Calculated properties

crystal	space group	theory	electron mass 3° off the a-axis [m0]	effective mass of electrons along the crystallographic b axis [m0]	electron effective mass along a direction 3° from the reciprocal axis c* [m0]
BaAsSe2	No. 5	r2SCAN+rVV10	0.26	0.37	1.5